DFT results

Ni(Ta) in ferroelectric TaLiO₃ was studied in HSE06, where its shortest Ni–O bond length, q = -1 equals 1.88 Å, its off-center distance of the Ni dopant, charge state -1 equals 0.09 Å, its shortest Ni–O bond length, q = -2 equals 1.91 Å, its off-center distance of the Ni dopant, charge state -2 equals 0.10 Å, its shortest Ni–O bond length, q = -3 equals 2.05 Å and its off-center distance of the Ni dopant, charge state -3 equals 0.11 Å. Interstitial Ni in rhombohedral LaAlO3 (space group R-3c) was studied in DD-RSH-CAM, where its shortest Ni–O bond length, q = +4 equals 1.83 Å, its shortest Ni–O bond length, q = +2 equals 1.83 Å and its shortest Ni–O bond length, q = +1 equals 1.96 Å. Within HSE06, Ni on Ti's site in Pb2ZrTiO6 (space group R3m) is found to have a shortest Ni–O bond length, q = +2 of 1.82 Å, an off-center distance of the Ni dopant, charge state +2 of 0.36 Å, a shortest Ni–O bond length, q = -1 of 1.90 Å, an off-center distance of the Ni dopant, charge state -1 of 0.16 Å, a shortest Ni–O bond length, q = -2 of 2.06 Å and an off-center distance of the Ni dopant, charge state -2 of 0.09 Å.